First-principles data

Within HSE06 hybrid DFT, cerium uranium nitride (Ce2UN3) [Immm] is found to have a calculated band gap of 0.00 eV.